Calculated properties

According to r²SCAN, orthorhombic Sr4Cu3Ag in Pmm2, #25 has a L* of 83, an a* (CIELAB colour) of -2, a b* value of 11 and a chroma (C*ab) of 11.
According to r²SCAN, hexagonal ZrZnIn in P63/mmc, #194 has a L* of 73, an a* (CIELAB colour) of 3, a b* value of 2 and a chroma (C*ab) of 3.
According to r2SCAN+rVV10, trigonal BiRhS2 in P3m1, #156 has a L* of 75, an a* (CIELAB colour) of 1, a b* value of 1 and a chroma (C*ab) of 1.
According to r²SCAN, Li2PaPd5 in I4/mmm has a L* of 76, an a* (CIELAB colour) of -1, a b* value of -1 and a chroma (C*ab) of 1.